Computed values

We ran r2SCAN on Rh$_4$InSn$_6$ in I$\bar{4}$2m, #121 and found that its density of states within about 0.4 eV of the Fermi energy is 0.355 states/eV per atom.
When a $\mathrm{Au_{Pd}}$ center in PdAl$_2$ in Pnma, #62 (1/8 substitution) is calculated with TM, the density of states within about 0.4 eV of the Fermi energy is 0.246 states/eV per atom.
We ran HSE03 on MAX-phase Ti$_2$GaN and found that its density of states within about 0.4 eV of the Fermi energy is 0.341 states/eV per atom.
We ran r2SCAN on a neutral B vacancy in MgNi3B in Pm-3m (35-atom cell) (remark: doubtful: the average over energy may be far from the value at the Fermi level itself, and can even change the other way) and found that its density of states within about 0.4 eV of the Fermi energy is 0.486 states/eV per atom.
We ran r2SCAN on FeCo$_2$Pt$_5$Ni$_2$ in P4/mmm, #123 and found that its density of states within about 0.4 eV of the Fermi energy is 0.869 states/eV per atom, its degree of spin polarisation around E$_F$ is -60.14 % and its highest spin magnetic moment among all atomic sites is 3.263 Bohr magnetons.
We ran r²SCAN+D3(BJ) on MgAlB$_4$ in P6/mmm, #191 and found that its density of states within about 0.4 eV of the Fermi energy is 0.109 states/eV per atom.
We ran HSE03 on Ti$_6$CoSb$_2$ in P$\bar{6}$2m, #189 and found that its density of states within about 0.4 eV of the Fermi energy is 0.729 states/eV per atom.
We ran LDA on NbPd$_3$Zn$_2$ in P4/mmm, #123 and found that its density of states within about 0.4 eV of the Fermi energy is 0.422 states/eV per atom.
We ran r2SCAN on Ir$_{12}$CoNi$_2$ in I4/m, #87 and found that its density of states within about 0.4 eV of the Fermi energy is 0.972 states/eV per atom, its degree of spin polarisation around E$_F$ is -9.93 %, its highest spin magnetic moment among all atomic sites is 2.004 Bohr magnetons and its alloy formation enthalpy from the I4/m parent compounds Ir$_4$Ni and Ir$_4$Co is -5.918 meV atom⁻¹.
When Co$_3$Ga$_2$SnGe in C2/c, #15 is calculated with HSE06, the density of states within about 0.4 eV of the Fermi energy is 0.198 states/eV per atom, the degree of spin polarisation around E$_F$ is -0.58 % and the highest spin magnetic moment among all atomic sites is 1.049 Bohr magnetons.
When Hf substituting for Ta in TiTa2W3 in P4/mmm (1 in 8) is calculated with optB86b-vdW, the density of states within about 0.4 eV of the Fermi energy is 1.121 states/eV per atom.
When Sc$_6$MnAs$_2$ in P$\bar{6}$2m, #189 is calculated with r²SCAN+rVV10, the density of states within about 0.4 eV of the Fermi energy is 0.765 states/eV per atom.
When Ru substituting for Rh (site 2 of 2) in HfNbRh6 in P-6m2 (1 in 18) is calculated with r²SCAN+SOC, the density of states within about 0.4 eV of the Fermi energy is 0.797 states/eV per atom.
We ran BEEF-vdW on a $\mathrm{Pt_{i}}^{0}$ center in HfTa$_2$Pt$_2$S$_{10}$ in P$\bar{1}$, #2 (30 atoms/cell) and found that its density of states within about 0.4 eV of the Fermi energy is 0.313 states/eV per atom.
When a neutral Hf-on-Ga antisite in Hf3Co3Ga in Cmcm (42-atom cell) is calculated with HSE06, the density of states within about 0.4 eV of the Fermi energy is 0.527 states/eV per atom.
When Ba$_2$ZnIn in I4/mmm, #139 is calculated with SCAN+rVV10, the density of states within about 0.4 eV of the Fermi energy is 0.696 states/eV per atom.
When a $\mathrm{Mo_{Cr}}$ center in FrCrN$_2$ in Fd$\bar{3}$m, #227 (1/8 substitution) is calculated with r2SCAN, the density of states within about 0.4 eV of the Fermi energy is 0.408 states/eV per atom.
We ran BLYP on MnMo5Ru2C4N4 in P-3m1 (far pair) and found that its density of states within about 0.4 eV of the Fermi energy is 0.593 states/eV per atom.
We ran MS2 on NbS$_2$ in P4$_2$/mnm, #136 and found that its density of states within about 0.4 eV of the Fermi energy is 0.550 states/eV per atom.
We ran HSE06 on a neutral Mg-on-Ti antisite in Mg2Ti3AlS8 in R-3m (28-atom cell) and found that its density of states within about 0.4 eV of the Fermi energy is 0.102 states/eV per atom, its degree of spin polarisation around E$_F$ is 65.84 %, its net magnetic moment of the simulation cell (spin only) is 4 Bohr magnetons and its highest spin magnetic moment among all atomic sites is 0.837 Bohr magnetons.
When a $\mathrm{Ag_{Au}}$ center (3-fold site) in Y$_3$Au$_4$Si$_4$ in Immm, #71 (12.5% Ag-doped) is calculated with HISS, the density of states within about 0.4 eV of the Fermi energy is 0.273 states/eV per atom.
We ran BLYP on Y$_8$As$_3$PS$_3$ in R$\bar{3}$m, #166 and found that its density of states within about 0.4 eV of the Fermi energy is 0.390 states/eV per atom.
We ran HSE06 on Sr$_2$Rh$_5$Zn$_5$ in Pmmm, #47 and found that its density of states within about 0.4 eV of the Fermi energy is 0.358 states/eV per atom.
When a neutral Ag vacancy in Ti2AgAl3 in R-3m (24-atom cell) is calculated with r2SCAN, the density of states within about 0.4 eV of the Fermi energy is 0.497 states/eV per atom and the degree of spin polarisation around E$_F$ is -27.08 %.
We ran r²SCAN+SOC on a neutral N vacancy in Ta4Ga2N in Pbam (28-atom cell) and found that its density of states within about 0.4 eV of the Fermi energy is 0.459 states/eV per atom.
We ran r2SCAN on NiIrCu12 in P-1 and found that its density of states within about 0.4 eV of the Fermi energy is 0.517 states/eV per atom and its alloy formation enthalpy from the C2/m parent compounds NiCu$_6$ and IrCu$_6$ is -2.811 meV atom⁻¹.
We ran LDA on CoPt$_3$Se$_8$ in R$\bar{3}$m, #166 and found that its density of states within about 0.4 eV of the Fermi energy is 0.409 states/eV per atom.
We ran vdW-DF3-opt2 on Ta2Si in I4/mcm and found that its density of states within about 0.4 eV of the Fermi energy is 0.600 states/eV per atom.
We ran PBEsol on a $\mathrm{V_{Hf}}^{0}$ center in Mg$_3$Hf$_2$TaN$_6$ in C2/m, #12 (36 atoms/cell) and found that its density of states within about 0.4 eV of the Fermi energy is 0.271 states/eV per atom.
When a $\mathrm{Fe_{Mn}}$ center in HfMn$_4$Al in F$\bar{4}$3m, #216 (1/16 substitution) is calculated with PBEsol, the density of states within about 0.4 eV of the Fermi energy is 1.181 states/eV per atom, the degree of spin polarisation around E$_F$ is 18.82 % and the highest spin magnetic moment among all atomic sites is 1.341 Bohr magnetons.
We ran HSE06+D3(BJ) on a $\mathrm{Se_{S}}$ center (6-fold site) in ikunolite (Bi$_4$S$_3$) (1/12 substitution) and found that its density of states within about 0.4 eV of the Fermi energy is 0.141 states/eV per atom.
When a $\mathrm{Zn_{i}}^{0}$ center in La$_2$PdZn$_4$Ga$_3$ in P$\bar{4}$m2, #115 (30 atoms/cell) is calculated with r2SCAN, the density of states within about 0.4 eV of the Fermi energy is 0.392 states/eV per atom.